Computed values

adsorbed AlCp(N(CH<sub>3</sub>)<sub>2</sub>)2 on the Al–Sc-terminated (111) surface of Al<sub>3</sub>Sc by detailed balance with unit sticking on r2SCAN+rVV10//rev-vdW-DF2 (remark: the same calculation in rev-vdW-DF2 missed its lab check on binding energies) -> log10(k<sub>des</sub>/s⁻¹) at 200 °C -2.2, log10(k<sub>des</sub>/s⁻¹) at 300 °C 1.7, log10(k<sub>des</sub>/s⁻¹) at 400 °C 4.4
SiCl<sub>3</sub>CH<sub>3</sub> on Si-terminated C54-TiSi<sub>2</sub>(111) by detailed balance with unit sticking on optB88-vdW//rev-vdW-DF2 (remark: the same calculation in rev-vdW-DF2 missed its lab check on binding energies) -> log10(k<sub>des</sub>/s⁻¹) at 200 °C 11.4, log10(k<sub>des</sub>/s⁻¹) at 300 °C 12.1, log10(k<sub>des</sub>/s⁻¹) at 400 °C 12.6
adsorbed MoOF<sub>3</sub> on Mo(321) by detailed balance with unit sticking on RPBE//rev-vdW-DF2 (remark: the same calculation in rev-vdW-DF2 missed its lab check on binding energies) -> log10(k<sub>des</sub>/s⁻¹) at 200 °C -17.1, log10(k<sub>des</sub>/s⁻¹) at 300 °C -10.7, log10(k<sub>des</sub>/s⁻¹) at 400 °C -6.3
HF on Si-terminated tetragonal MoSi<sub>2</sub>(112) by detailed balance with unit sticking on optB88-vdW//rev-vdW-DF2 (remark: the same calculation in rev-vdW-DF2 missed its lab check on binding energies) -> log10(k<sub>des</sub>/s⁻¹) at 200 °C 11.2, log10(k<sub>des</sub>/s⁻¹) at 300 °C 11.5, log10(k<sub>des</sub>/s⁻¹) at 400 °C 11.8
SiI2 adsorbed on Si-terminated ZrSi2(021) (axes c < a < b) by detailed balance with unit sticking on optB88-vdW//rev-vdW-DF2 (remark: the same calculation in rev-vdW-DF2 missed its lab check on binding energies) -> log10(k<sub>des</sub>/s⁻¹) at 200 °C -7.9, log10(k<sub>des</sub>/s⁻¹) at 300 °C -3.6, log10(k<sub>des</sub>/s⁻¹) at 400 °C -0.6
adsorbed Ta(CH<sub>3</sub>)<sub>3</sub>Cl<sub>2</sub> on Al-terminated Al<sub>3</sub>Ta(110) by detailed balance with unit sticking on optB88-vdW//rev-vdW-DF2 (remark: the same calculation in rev-vdW-DF2 missed its lab check on binding energies; an adsorbed state has a lower form, perhaps behind a barrier) -> log10(k<sub>des</sub>/s⁻¹) at 200 °C 10.2, log10(k<sub>des</sub>/s⁻¹) at 300 °C 11.2, log10(k<sub>des</sub>/s⁻¹) at 400 °C 12.0
adsorbed NH<sub>3</sub> on Ni(111) by detailed balance with unit sticking on rev-vdW-DF2 (remark: this method missed its lab check on binding energies) -> log10(k<sub>des</sub>/s⁻¹) at 200 °C 5.8, log10(k<sub>des</sub>/s⁻¹) at 300 °C 7.3, log10(k<sub>des</sub>/s⁻¹) at 400 °C 8.4
SiHF<sub>3</sub> on Si-terminated RhSi(011) in the MnP structure, indexed with b < a < c by detailed balance with unit sticking on rev-vdW-DF2 (remark: this method missed its lab check on binding energies) -> log10(k<sub>des</sub>/s⁻¹) at 200 °C 13.0, log10(k<sub>des</sub>/s⁻¹) at 300 °C 13.2, log10(k<sub>des</sub>/s⁻¹) at 400 °C 13.4